compound & space group & method & result \\
\hline
Co2FeSi & P4/mmm & r2SCAN & number of 3d electrons per cobalt atom in filled states 7.9; normalized first moment of the occupied Co 3d projected density of states about EF -2.85 eV; number of 3d electrons per iron atom in filled states 6.6; normalized first moment of the occupied Fe 3d projected density of states about EF -3.74 eV; number of 3p electrons per silicon atom in filled states 3.2; normalized first moment of the occupied Si 3p projected density of states about EF -5.24 eV \\
CsTiSnBr6 & C2 & r²SCAN+U+rVV10 & number of 5p electrons per cesium atom in filled states 6.0; occupied Cs 5p band centre relative to the VBM -7.69 eV; number of 3d electrons per titanium atom in filled states 2.4; occupied Ti 3d band centre relative to the VBM -2.08 eV; number of 5s electrons per tin atom in filled states 1.9; occupied Sn 5s band centre relative to the VBM -5.05 eV \\
NaUO2Br2 & Amm2 & r²SCAN+U & number of 6d electrons per uranium atom in filled states 1.6; occupied U 6d band centre relative to the VBM -3.39 eV; number of 5f electrons per uranium atom in filled states 2.6; occupied U 5f band centre relative to the VBM -1.39 eV; number of 2p electrons per oxygen atom in filled states 4.5; occupied O 2p band centre relative to the VBM -2.85 eV \\
Nb5Ge2As & I4/mcm & r2SCAN & number of 4s electrons per arsenic atom in filled states 1.4; normalized first moment of the occupied As 4s projected density of states about EF -12.66 eV; number of 4p electrons per arsenic atom in filled states 3.5; normalized first moment of the occupied As 4p projected density of states about EF -4.93 eV \\
Co2FeGeO6 & R3 & r²SCAN+U & number of 3d electrons per cobalt atom in filled states 7.2; occupied Co 3d band centre relative to the VBM -2.36 eV; number of 3d electrons per iron atom in filled states 5.7; occupied Fe 3d band centre relative to the VBM -5.99 eV; number of 4s electrons per germanium atom in filled states 0.6; occupied Ge 4s band centre relative to the VBM -8.01 eV \\
Zr4SbN2S & P-6m2 & r2SCAN & number of 4d electrons per zirconium atom in filled states 2.8; normalized first moment of the occupied Zr 4d projected density of states about EF -3.25 eV; number of 5s electrons per antimony atom in filled states 1.5; normalized first moment of the occupied Sb 5s projected density of states about EF -10.05 eV; number of 5p electrons per antimony atom in filled states 3.6; normalized first moment of the occupied Sb 5p projected density of states about EF -3.39 eV \\
SrSn2S4 & Pnma & r²SCAN+rVV10 & number of 5s electrons per tin atom in filled states 1.5; occupied Sn 5s band centre relative to the VBM -6.42 eV; number of 5p electrons per tin atom in filled states 1.7; number of 3p electrons per sulfur atom in filled states 4.8; occupied S 3p band centre relative to the VBM -2.62 eV \\
Y2AgIn & Fm-3m & r2SCAN & number of 5p electrons per indium atom in filled states 2.8; normalized first moment of the occupied In 5p projected density of states about EF -1.85 eV \\
Ca2Ir3GaGe4 & P-4m2 & r2SCAN & number of 4s electrons per germanium atom in filled states 1.4; normalized first moment of the occupied Ge 4s projected density of states about EF -9.40 eV; number of 4p electrons per germanium atom in filled states 2.9; normalized first moment of the occupied Ge 4p projected density of states about EF -3.96 eV \\
Zr4FeNiAs2 & Pm & r2SCAN & number of 4s electrons per arsenic atom in filled states 1.5; normalized first moment of the occupied As 4s projected density of states about EF -11.98 eV; number of 4p electrons per arsenic atom in filled states 3.8; normalized first moment of the occupied As 4p projected density of states about EF -4.11 eV \\
Ba3Co2Sn7 & Cmmm & r2SCAN & number of 5p electrons per barium atom in filled states 6.0; normalized first moment of the occupied Ba 5p projected density of states about EF -13.42 eV; number of 3d electrons per cobalt atom in filled states 7.9; normalized first moment of the occupied Co 3d projected density of states about EF -1.95 eV; number of 5s electrons per tin atom in filled states 1.6; normalized first moment of the occupied Sn 5s projected density of states about EF -7.04 eV \\
La2Rh4Sn3Sb & P-4m2 & r2SCAN & number of 5d electrons per lanthanum atom in filled states 2.0; normalized first moment of the occupied La 5d projected density of states about EF -2.42 eV; number of 4f electrons per lanthanum atom in filled states 0.2; normalized first moment of the occupied La 4f projected density of states about EF -1.69 eV; number of 4d electrons per rhodium atom in filled states 8.5; normalized first moment of the occupied Rh 4d projected density of states about EF -2.52 eV \\